Calculated properties

We ran HSE06+D3(BJ) on AuCdI3 (C2/m) and found that its formation enthalpy is -0.7 eV/atom.
When Al4AsSb3 (R3m) is calculated with PBEsol, the formation enthalpy is -0.2 eV/atom.